Simulation summary

- Al (space group Cmcm): r2SCAN meta-GGA density 2.597 g/cm³, average nearest-neighbour interatomic distance 2.744 Å, lattice constant a 2.811 Å, unit-cell edge length b 8.577 Å, c lattice constant 2.863 Å, mean bond length between the Al site and its 8 nearest neighbours 2.787 Å; vs experiment: Al (cubic, Fm-3m): density 2.7 g/cm³ (293 K)
- sphalerite ZnSe, ε = +2.25% along [110], all other strain components zero: HSE06 hybrid DFT calculated electronic band gap 2.27 eV; vs experiment: unstrained ZnSe (F-43m): band gap 2.58 eV (298 K, direct)
- Cu2CdSiS2Te2 (space group C2): HSE06 hybrid DFT shortest Si–neighbor distance in the first coordination shell 2.162 Å, longest Si–X distance (X = first-shell neighbor) 2.162 Å
- MgHg3S4 (space group P-43m): r2SCAN meta-GGA (remark: without LO-TO splitting) maximum zone-center phonon frequency (no LO-TO splitting) 329 cm^-1